{"formula": "MgCrN₂", "sg": "R-3m", "xc": "DFT (r2SCAN)", "enthalpy of formation [eV per atom]": -0.84}
{"formula": "Fe₂Ti₂O₇", "sg": "Cm", "xc": "hybrid DFT (HSE06)", "volume [Å3/atom]": 13.6}
{"formula": "Mg₂Ga₂PN₅", "sg": "Cmc2₁", "xc": "r2SCAN+rVV10", "enthalpy of formation [eV per atom]": -0.93}
{"formula": "Mn₃Sc₂In₆Al₁₃O₃₆", "sg": "Cm", "xc": "DFT (r2SCAN)", "shear modulus G [GPa]": 93, "Young's modulus [GPa]": 242}
{"formula": "SiTeO₅", "sg": "P2₁", "xc": "r2SCAN+rVV10", "volume [Å3/atom]": 12.9}
{"formula": "Mn2Pd2AlGe", "sg": "P4/mmm", "xc": "DFT (r2SCAN)", "volume [Å3/atom]": 14.7}
{"formula": "Mo₃Co₄Si₅", "sg": "Pmm2", "xc": "DFT (r2SCAN)", "net magnetic moment μ [Bohr magnetons per atom]": 0.00}
{"formula": "NiPtGeO5", "sg": "P-1", "xc": "r2SCAN+U", "enthalpy of formation [eV per atom]": -1.25}